DFT results

crystal	symmetry	theory	result
Sc6MgTe2	P-62m	DFT-r2SCAN	μ_0M_s 0.085 T; spin polarization at the Fermi level 12 %
ScVZn₄	F4̄3m, No. 216	DFT-r2SCAN	μ_0M_s 0.41 T; spin polarization at the Fermi level -20 %
InCr₅Se₈	F4̄3m, No. 216	DFT-r2SCAN	μ_0M_s 0.64 T
CaGd₂B₁₀O₁₉	C2, No. 5	DFT-r2SCAN	μ_0M_s 0.52 T